Simulation summary

When Rh2CuSb (Fm-3m) is calculated with DFT-r2SCAN, the magnetisation is 0.042 T and the spin polarisation at Fermi level is 28 %.
We ran DFT-r2SCAN on V₂Ru (C2/m) and found that its reflectance (450 nm) is 61 %, its reflectance (550 nm) is 59 %, its reflectance (633 nm) is 59 % and its reflectance (650 nm) is 59 %.
We ran DFT-r2SCAN on Er₂Be₂GeO₇ (P4̄2₁m) and found that its electrons per atom (filled shells, Er 5d) is 1.1, its band centre from the valence band top (filled shells, Er 5d) is -2.31 eV, its electrons per atom (filled shells, Ge 4s) is 0.5, its band centre from the valence band top (filled shells, Ge 4s) is -7.15 eV, its electrons per atom (filled shells, Ge 4p) is 1.0 and its band centre from the valence band top (filled shells, Ge 4p) is -4.33 eV.
We ran DFT-r2SCAN on Zr₃Pd₂Zn (P4/mmm) and found that its volume is 18.5 Å³ per atom.